KZnCO₃F (P6̄m2, hexagonal), on the lattice of KCdCO3F | r²SCAN | average nearest-neighbor distance ⟨dNN⟩ 1.763 Å | mean bond length between the Zn site and its 2 nearest neighbours 2.218 Å